{"formula": "4H-SiC", "sg": "P6₃mc", "case": "C monovacancy, 4H polytype, charge +1, spin 1/2, on the quasi-cubic site of C, about Cs symmetry, nucleus: C with 4 Si at 1.86 to 1.89 Å, 4.87 Å from the atom with the most spin, mean of 4 alike", "xc": "HSE06", "A(¹³C) principal value (smallest in magnitude) [MHz]": 15.5, "¹³C hyperfine principal value A2 (intermediate in magnitude) [MHz]": 15.8, "largest-magnitude principal component of the carbon-13 HFC tensor [MHz]": 23.7, "part of the ¹³C hyperfine constant a_iso due to core-electron spin polarization [MHz]": -2.22}